Rb2TlCu2Cl6 (P-1) by r2SCAN+rVV10 -> calculated band gap of the insulating spin channel 3.91 eV
Ca5PtAg4 (P4/mmm) by DFT (r2SCAN) -> ρλ product along the least favorable axis 12.6 ×10⁻¹⁶ Ω m²